Simulation summary

## tetragonal GaBP$_{2}$ [P$\bar{4}$m2, No. 115]
DFT-HSE06 results
remark: without LO-TO splitting
ω$_{max}$(Γ): 701 cm^-1

## orthorhombic Ca$_{3}$CdO$_{4}$ [Pmmm, No. 47], -1% equibiaxial strain in (001)
DD-r2SCANH results
theoretical energy gap: 4.88 eV